DFT results

AlGa5In2N8 (Cm), (100)-plane biaxial strain: +4.5%; GGA-PBEsol; mean electron mass: 0.11 electron masses
RbKCa2F6 (Fm-3m), +3% uniaxial strain along [001]; r²SCAN+D4; mean electron mass: 0.54 electron masses
Sn3GeO8 (C2/m), +2% biaxial strain in the (001) plane; GGA-PBE; mean electron mass: 0.15 electron masses
Sr2OCl2 (Cmmm); GGA-PBE; mean electron mass: 0.55 electron masses
27R-SiC; GGA-PBEsol; mean electron mass: 0.39 electron masses [measured: SiC (phase not stated): electron mass = 0.6 m_e (mean value)]
B2S3 (R-3c); vdW-DF; mean electron mass: 0.43 electron masses
K2P4S7 (C2/c); WC; mean electron mass: 1.03 electron masses
ordered GaSe0.25S0.75 (P3m1); PBE+D3(BJ); mean electron mass: 0.18 electron masses
defect chalcopyrite Ga2HgS4 (I-4), -1% strain applied along the [001] axis; GGA-PBEsol; mean electron mass: 0.19 electron masses
Sn2BaCaO6 (P4/mmm), at the lattice parameters of CaPbSn2O6; GGA-PBE; mean electron mass: 0.19 electron masses
HfS3 (P21/m), (001)-plane biaxial strain: +4.5%; LDA; mean electron mass: 0.64 electron masses
ordered Sn0.5Si0.5C (P3m1); r²SCAN; mean electron mass: 0.41 electron masses
Li4Ag3NaS4 (P-43m); GGA-PBEsol; mean electron mass: 0.19 electron masses
Pb6SiO8 (P63mc); GGA-PBE; mean electron mass: 0.39 electron masses
ordered AlP0.25As0.75 (Pmm2); r²SCAN+D3(BJ); mean electron mass: 0.30 electron masses
Li8SiGeO8 (Amm2), +0.8% strain applied along the [010] axis; GLLB-SC; mean electron mass: 0.72 electron masses